Computed values

[hybrid DFT (HSE06)] wurtzite aluminum nitride, Si_Al-Zr_Al associate, charge 0, spin 1, about C1 symmetry, nucleus: Al with 4 N at 1.87 to 1.92 Å, 2.88 Å from the atom with the most spin: quadrupole coupling eQVzz/h of ²⁷Al = -2.14 MHz, field-gradient asymmetry η = 0.32, net spin on the atom (in its Voronoi cell) = 0.053 electrons, net s spin on the atom (in its PAW sphere) = 0.002 electrons, net p spin on the atom (in its PAW sphere) = 0.002 electrons, net d spin on the atom (in its PAW sphere) = 0.011 electrons